Nb8V3N12 (space group R-3m), double counting: following, bands: r2scan, kelvin: 600 | r2SCAN+DMFT at 600 K | magnetic-ion share of the DMFT DOS at the gap edge where that share is smaller (0 if gapless or if a wide band sets the gap): 0.00 %
hexagonal Mn3Sn (space group P6_3/mmc, #194), double counting: fixed, kelvin: 600 | PBEsol+DMFT at 600 K with a fixed double counting | magnetic-ion share of the DMFT DOS at the gap edge where that share is smaller (0 if gapless or if a wide band sets the gap): 0.00 % | average long-lived magnetic moment of the Mn atoms from DMFT: 3.50 μB
Ni3 Sn4 (space group C2/m, #12) | PBEsol+DMFT at 600 K with a fixed double counting | magnetic-ion share of the DMFT DOS at the gap edge where that share is smaller (0 if gapless or if a wide band sets the gap): 0.00 %
Lu1 Ni1 O2 (space group C2/m, #12), u: 5.9, double counting: following, bands: pbesol, kelvin: 600 | PBEsol+DMFT at 600 K with U = 5.9 eV | magnetic-ion share of the DMFT DOS at the gap edge where that share is smaller (0 if gapless or if a wide band sets the gap): 80 %